First-principles data

The complex formed by a Ge dopant on a Si site and a C dopant on a N site (Ge_{Si}–C_{N}) in beta-silicon nitride (charge 0, spin 1/2, on the N site with 3 Si at a mean 1.73 Å, about Cs symmetry, nucleus: C with 2 Si at 1.80 Å and 1 Ge at 1.86 Å, part of the defect and with the most spin) was studied in r2SCAN on HSE06 geometries (remark: in a test radical the isotropic part was over 25% off the all-electron value), where its carbon-13 contact hyperfine coupling equals 116 MHz and its ¹³C anisotropic hyperfine parameter b (A∥ = a + 2b) equals 68.3 MHz.